Simulation summary

| Formula | Space group | Theory | Result | observed |
|---|---|---|---|---|
| SnGe2N4 | No. 11 | r2SCAN | crystallographic density D_x 5.537 g/cc; mean nearest-neighbour distance 1.862 Å; unit-cell parameter a 8.267 Å; b 3.187 Å; unit cell dimension c 8.340 Å; conventional unit-cell parameter β 119.1 ° | - |
| ordered LiSe0.25S0.75 | No. 156 | r2SCAN | crystallographic density D_x 2.478 g/cc; mean nearest-neighbour distance 2.406 Å; unit-cell parameter a 4.015 Å; unit cell dimension c 9.740 Å; mean S NN distance 2.189 Å; mean Se NN distance 2.287 Å | - |
| Al2Ga4InYN8 | No. 8 | PBE | crystallographic density D_x 5.310 g/cc; mean nearest-neighbour distance 1.968 Å; unit-cell parameter a 13.14 Å; b 6.640 Å; unit cell dimension c 4.649 Å; conventional unit-cell parameter β 90.12 ° | - |
| bcc K | - | PBEsol | crystallographic density D_x 0.918 g/cc | density = 860 kg/m³, or 0.86 g/cm³ (at STP) |